crystal & symmetry & system & theory & remark & result \\
\hline
the gas-phase reaction BMe2(NEtMe) → BHMe2 + MeN=CHMe & - & - & r2SCAN-D4//PBE0-D3(BJ) & not checked against measurements & one-step enthalpy of the transition state relative to the reactants at 298 K 215.2 kJ mol⁻¹ \\
reaction SiHCl$_{2}$I(g) + e⁻ → SiHCl$_{2}$⁺(g) + I(g) + 2e⁻ & - & - & ωB97M-V//ωB97X-D3(BJ) & not checked against measurements & thermochemical threshold E$_{th}$(0 K) 10.80 eV \\
gas-phase reaction Ge(OEt)2 → Ge(OH)(OEt) + C2H4 & - & - & r2SCAN-D4//PBE0-D3(BJ) & not checked against measurements & one-step enthalpy of the transition state relative to the reactants at 298 K 244.7 kJ mol⁻¹ \\
EtOH adsorbed on hydroxylated monoclinic ZrO2(-111), with 4.5 bridging OH per nm² & - & intact molecule, surface coverage 0.75 nm^-2 & r2SCAN+rVV10 & not checked against measurements; a bond of the surface opens & adsorption energy (negative if bound) -1.38 eV \\
peroxide O-O dimer (self-trapped holes, defect charge +2) in amorphous Ga-Zn-O (1:5 Ga:Zn) & - & on atoms up to a few Å from an O site at the VB top, whose original bonds to Zn measured 1.91, 1.92, 2.06 and 2.08 Å & DD-PBE0 & a learned potential made the glass; not checked against measurements, and a related check on crystals missed; one site in one model & trap depth E$_{c}$ − E$_{t}$ (0/+2) 2.60 eV; trap level E$_{t}$ − E$_{v}$ (0/+2) 0.99 eV \\
amorphous SiO2 with 4.1 OH per nm² & - & reaction O-[C4H12NSi]* + Mo(NtBu)2(NMe2)2 → O-Mo(NtBu)2(NMe2)* + [C4H12NSi]NMe2 (Mo(NtBu)2(NMe2)2 = bis(tert-butylimido)bis(dimethylamido)molybdenum) at a full inhibitor layer of bis(dimethylamino)dimethylsilane (bound by SiMe2(NMe2)2 + H* → SiC4H12N* + C2H7N; 2.1 per nm²), 1.45 nm² cell, gas at 10 Pa & transition-state theory on rev-vdW-DF2//r2SCAN+rVV10 & not checked against measurements; from a constrained structure, not a true saddle; one patch of a glass that a learned potential made; the slab has a lower form; with estimated vibrations & log10 k$_{fwd}$ (k$_{fwd}$ in s⁻¹, adsorbed reactant) at 250 °C -13.8 \\
charge-compensated La/Ce co-doped polar orthorhombic HfO$_{2}$ (Pca2_1) with La on 6.25% and Ce on 3.12% of cation sites and vacancies on 1.56% of O sites & - & zero stress, one Hf$_{29}$La$_{2}$CeO$_{63}$ special quasirandom structure (SQS) & r2SCAN+rVV10 & not checked against measurements & B$_{VRH}$ 210 GPa; G$_{H}$ 104 GPa \\
C (carbon) & Fd$\bar{3}$m & Zn$_{C}$ center, defect conc. 1E20/cm3, q = +1, 3 unpaired e⁻, excl. free-carrier scattering & HSE06 (partly with r2SCAN force constants) + T-matrix and Boltzmann transport & the same calculation in r2SCAN missed its lab check on dopants that give free carriers; leaves out scattering by the defect's spin or reorientation; from a small supercell, whose images affect the defect strongly & drop in κ$_{lat}$ at T = 300 K 75 %; Δ(1/κ) at 300 K 1.2 m K/kW \\
fluorine-passivated Ge(100)-2×1 surface with one fluorine atom on each dimer atom & - & etch step (*Ge)2GeF2 + HF(g) → (*Ge)GeF3 + *GeH (HF breaking the Ge-Ge back bond; once the site has reacted with 1 F2), A$_{cell}$ = 1.28 nm² & transition-state theory on r2SCAN+rVV10 & this method missed its lab check on barriers & log10 of the forward rate per vacant site (s⁻¹) from the gas at a reactant partial pressure of 1 Torr and 25 °C -17.3; log10 of the forward rate per vacant site (s⁻¹) from the gas at a reactant partial pressure of 1 Torr and 250 °C -8.4; log10 of the forward rate per vacant site (s⁻¹) from the gas at a reactant partial pressure of 1 Torr and 600 °C -3.6; base-10 logarithm of the first-order rate constant in s⁻¹ for reaction of the adsorbed reactant at 25 °C -16.4; base-10 logarithm of the first-order rate constant in s⁻¹ for reaction of the adsorbed reactant at 250 °C -3.7; base-10 logarithm of the first-order rate constant in s⁻¹ for reaction of the adsorbed reactant at 600 °C 3.1 \\
H-passivated Si(100)-2×1 with each dimer atom bonded to one H & - & reaction PCl3 → PCl2* + Cl* (opening one of the surface's Si-Si bonds), in-plane cell area 1.18 nm², pressure of the gas 10 Pa & transition-state theory on HSE06-D3(BJ)//r2SCAN+rVV10 & r2SCAN+rVV10 missed its lab check on sticking probabilities; with estimated vibrations & log10 k$_{fwd}$ (k$_{fwd}$ in s⁻¹, adsorbed reactant) at 250 °C -2.4 \\
a-Al$_{2}$O$_{3}$ (7.2 OH/nm²) & - & reaction [C2H3O2]* + MoCl5 → Cl* + [C2H3O2]MoCl4* at a full inhibitor layer of acetic acid (bound by AcOH + OH* → C2H3O2* + H2O; 5.4 per nm²), in-plane cell area 1.11 nm² & rev-vdW-DF2//r2SCAN+rVV10 & not checked against measurements; an unconfirmed saddle; one patch of a glass that a learned potential made; other bonds change too; the reference layer relaxed to a lower form; the slab has a lower form & transition-state energy relative to the separated reactants 1.12 eV; reaction barrier from the adsorbed state 2.06 eV \\
Si$_{0.5}$Ge$_{0.5}$(100)-(2×1) with the dangling bond of each dimer atom saturated by one H & - & reaction Si-H* + PCl3 → Si-Cl* + PHCl2, in-plane cell area 1.22 nm², pressure of the gas 10 Pa & transition-state theory on r2SCAN+rVV10 & this method missed its lab check on sticking probabilities; one random arrangement of the alloy; the saddle covers only part of the step; with estimated vibrations & common logarithm of the net per-site reaction rate in s⁻¹ at 150 °C, competition from other reactions ignored -11.8; common logarithm of the net per-site reaction rate in s⁻¹ at 250 °C, competition from other reactions ignored -9.6; common logarithm of the net per-site reaction rate in s⁻¹ at 350 °C, competition from other reactions ignored -8.0; common logarithm of the net per-site reaction rate in s⁻¹ at 450 °C, competition from other reactions ignored -6.8 \\
amorphous indium gallium zinc oxide with an atomic ratio of In:Ga:Zn = 1:1:4 & - & Zn atom (bonded to 4 O; 3.81 Å from the defect) at an O vacancy (charge +2; the missing O was bonded to 2 Ga and 1 Zn; nearest metals Zn at 2.6 Å, Ga at 3.0 Å, Zn at 3.1 Å, Ga at 3.1 Å and In at 3.1 Å) & r2SCAN meta-GGA & not checked against measurements; a learned potential made the glass; includes a lasting rearrangement of the glass; without the cell's charged background, about 0.2 eV higher per unit of positive charge; with the core hole its sign may differ & ΔE$_{B}$(Zn 1s, initial state) with respect to the pristine-film Zn average -0.24 eV; initial-state Zn 1s core-level binding energy shift relative to the same atom in the defect-free structure -0.14 eV \\
ordered Sc$_{0.125}$Al$_{0.875}$N & Cm & Na$_{Al}$ center, ordered-alloy cell, site 2a, N coordination number 4, mean interatomic distance to these N atoms 1.91 Å & HSE06 hybrid DFT & a lower state may be missing; a charge may not be stable & emission linewidth at 300 K for electron capture by the -1 charge state 0.59 eV \\
W (110), bare & - & reaction [O]* + MoCl5 → Cl* + [O]MoCl4 at a full inhibitor layer of butanoic acid (bound by nPrCOOH → C4H7O* + O* + ½ H2; 4.0 per nm²), in-plane cell area 1.48 nm² & r2SCAN+rVV10 & not checked against measurements; an unconfirmed saddle & transition-state energy relative to the separated reactants -1.59 eV; reaction barrier from the adsorbed state 0.27 eV \\
gaseous IrCp(CO)(OH2)⁺ & - & doublet, cation of: aqua(carbonyl)(cyclopentadienyl)iridium & ωB97X-D3(BJ) & - & integrated spin density on the CO ligand (Hirshfeld partitioning) 0.10; Hirshfeld spin population on the aqua ligand 0.04 \\
a-InGaZnO$_{4}$ & - & O atom (bonded to 1 Ga and 3 Zn; to 1 Ga and 2 Zn without the defect; 3.89 Å from the defect) at interstitial H (charge +1; as a hydroxyl; nearest metals Zn at 2.3 Å, Zn at 2.3 Å, Zn at 2.5 Å, In at 2.6 Å and Ga at 2.9 Å) & r2SCAN meta-GGA & not checked against measurements; a learned potential made the glass; without the cell's charged background, about 0.2 eV higher per unit of positive charge; with the core hole its sign may differ & ΔE$_{B}$(O 1s, initial state) with respect to the pristine-film O average 0.74 eV; initial-state O 1s core-level binding energy shift relative to the same atom in the defect-free structure 0.37 eV \\
a-HfO$_{2}$ (6.7 OH/nm²) & - & reaction Ru(tmm)(CO)3 → Ru(tmm)(CO)2* + CO (Ru(tmm)(CO)3 = tricarbonyl(trimethylenemethane)ruthenium) at a full inhibitor layer of butylphosphonic acid (bound by BuPO3H2 + OH* → PC4H10O3* + H2O; 3.3 per nm²), less one molecule per cell,, in-plane cell area 1.19 nm² & HSE06-D3(BJ)//r2SCAN+rVV10 & not checked against measurements; one patch of a glass that a learned potential made & ΔE, separated reactants → adsorbed products 0.85 eV; ΔE$_{r}$ for non-interacting reactants going to non-interacting products 0.96 eV \\
ordered In$_{0.75}$Al$_{0.25}$As & P$\bar{4}$3m & C$_{i}$ center, alloy with ordered site occupancies & r2SCAN+rVV10 & the spin is unsure; a lower state may be missing & unpaired-spin count for q = +2 0.0; unpaired-spin count for q = +1 1; unpaired-spin count for q = 0 2; μ_C in the PAW sphere at defect charge state q = +1 0.34 Bohr magnetons; μ_C in the PAW sphere at defect charge state q = 0 0.51 Bohr magnetons \\
reaction of [TiOCl$_{3}$(OH)]²⁻ with Cl⁻ and H⁺ in water to give [TiOCl$_{4}$]²⁻ and H$_{2}$O & - & - & DLPNO-CCSD(T)/CBS//B3LYP-D4 plus ωB97M-V/SMD solvation with no outer waters and a literature proton hydration energy & not checked against measurements, and ωB97M-V/SMD's mean absolute error on binding constants is 8.1 log units & decadic logarithm of K$_{eq}$ at 25 °C 11.9 \\
gas-phase reaction InH2Br → InHBr + H & - & - & a collision-limit estimate on r2SCAN-D4//PBE0-D3(BJ) & not checked against measurements & upper bound on log10(k∞/s⁻¹) at 200 °C -13.5; upper bound on log10(k∞/s⁻¹) at 300 °C -8.2; upper bound on log10(k∞/s⁻¹) at 400 °C -4.5 \\
gaseous IrCp⁺ & - & cation of: (cyclopentadienyl)iridium & ωB97M-V//ωB97X-D3(BJ) & - & 2S+1 (ground state) 2 \\
4-atom gold nucleus on the clean AlN(10$\bar{1}$0) surface & - & adsorbed without reacting with the surface & rev-vdW-DF2 & the same calculation in r2SCAN+rVV10 missed its lab check; a larger cell may hold a lower, longer shape & energy of the heaped or upright form less the flat-lying form 0.10 eV \\
Te + Te system (two neutral atoms in free space) & - & lowest electronic state found, relative to the separated-atom limit & scalar-relativistic Hartree-Fock & not checked against measurements & V(r = 0.35 Å) 9794.1 eV; V(r = 0.4 Å) 6879.2 eV; V(r = 0.45 Å) 4984.5 eV; V(r = 0.5 Å) 3694.9 eV; V(r = 0.6 Å) 2094.7 eV; V(r = 0.7 Å) 1244.5 eV \\
Mo (110), bare & - & reaction MoOCl4 → MoOCl3* + Cl* at a full inhibitor layer of butanal (bound by butanal → C4H7O* + ½ H2; 5.9 per nm²), in-plane cell area 1.54 nm² & r2SCAN+rVV10 & not checked against measurements; an unconfirmed saddle; the inhibitors move aside, over an unknown barrier & transition-state energy relative to the separated reactants -0.15 eV \\
amorphous oxide of In and Zn in the atomic ratio 1:2 & - & O atom (bonded to 2 In and 2 Zn; 2.45 Å from the defect) at interstitial H (charge +1; as a hydroxyl; nearest metals Zn at 2.5 Å, Zn at 2.6 Å, In at 2.6 Å, In at 2.6 Å and Zn at 2.8 Å) & r2SCAN meta-GGA & such values missed their lab check; a learned potential made the glass; the sign means little, as η is near 1 & nuclear quadrupole coupling constant C_Q of ¹⁷O -2.12 MHz; quadrupolar asymmetry 0.91 \\
2H-MoS2 & P63/mmc & O on S's site next to O on S's site, 2H polytype, at the measured lattice, charge 0, atom: Mo with 2 O at 2.06 Å and 4 S at 2.40 Å, 2.1 Å from the defect & r2SCAN meta-GGA & - & QTAIM atomic charge of Mo in the ground state 1.51 e; Bader charge difference Δq of Mo (defective minus pristine crystal) 0.25 e \\
NH$_{3}$-facilitated splitting of the Si–N linkage of Si(NH$_{2}$)$_{3}$-NH$_{2}$ (a molecular model of silicon nitride) by water in aqueous media & - & associative pathway, 3 additional explicit waters, etchant concentration 1 mol/L & PBE0-D3(BJ)/SMD//B3LYP-D4 & this method missed its lab check; ωB97M-V's Si-N barriers are far below those from measured etch rates & activation free energy at 25 °C (largest rise from the reactants or any earlier minimum) 57.8 kJ mol⁻¹; log10 of the per-bond transition state theory rate in s⁻¹ at 25 °C in 1 M etchant 2.7 \\
gas-phase dissociative electron attachment e⁻ + AsH2(OSiMe3) → AsH2 + OSiMe3⁻ & - & - & B2GP-PLYP-D3(BJ)//ωB97X-D3(BJ) & not checked against measurements & thermochemical threshold E$_{th}$(0 K) 0.54 eV \\
clean (010)-oriented NiSi surface (Pnma convention, b shorter than a and c) & - & C atom (bonded to H and 2 C, and to Ni of the surface; one of 2 alike) of intact adsorbed pyridine, coverage = 0.89/nm2 & PBEsol ΔSCF on r2SCAN+rVV10 geometries & not checked against measurements; the thin slab distorts; the surface is metastable, as it has a lower form & core-level C 1s binding-energy shift (relative to C bonded to H and 2 C in gaseous pyridine, 1.39 and 1.39 Å from its heavy neighbours, after adding the adsorbate-free surface's work function) -1.75 eV \\
FeBr(CO)$_{4}$ → Fe(CO)$_{4}$ + Br (gas phase) & - & - & B2GP-PLYP-D3(BJ)//ωB97X-D3(BJ) & not checked against measurements; a ground state's spin is unsure; spin-contaminated & BDE(0 K) 2.75 eV \\
the aqueous oxidation of the Si-Ge bond of Si(OH)3-GeH3 (a cluster model of SiGe) by peracetic acid & - & 3 further explicit waters, etchant at 1 mol/L, multistep oxidation & PBE0-D3(BJ)/SMD//B3LYP-D4 & this method missed its lab check; ωB97M-V's barriers for Ge and SiGe are far above those from measured etch rates & activation free energy at 25 °C (largest rise from the reactants or any earlier minimum) 82.2 kJ mol⁻¹; log10 of the per-bond transition state theory rate in s⁻¹ at 25 °C in 1 M etchant -1.6 \\